ZrV6Sn4 in C2/m, neutral Sn vacancy (12-fold site), 33-atom cell
functional: HSE03
mean density of states in a window of roughly ±0.4 eV centred on EF: 0.456 states/eV per atom

PtFeO2, (11-20) surface slab, ~8 Å thick, indexed on the ordered crystal's axes, outermost Fe replaced by Cr
functional: HSE06 hybrid DFT
remark: doubtful
electron work function: 3.96 eV